First-principles data

| Compound | Space group | Case | Theory | Result |
|---|---|---|---|---|
| NbVMnSe4 | P1 | - | r²SCAN | highest spin moment of any atom 4.310 Bohr magnetons |
| hexagonal barium metatitanate | - | Sc_Ti defect (site 1 of 2), site fraction 1/6 | HSE | total magnetic moment per cell 1 Bohr magnetons; highest spin moment of any atom 0.142 Bohr magnetons |
| BeCdHg6Se8 | P-42m | - | TM | calculated energy gap between occupied and unoccupied states 0.000 eV |
| Au₄Ni | I4/m | (101) slab, slab thickness = 10.0 Å | TASK | calculated energy band gap 0.00 eV |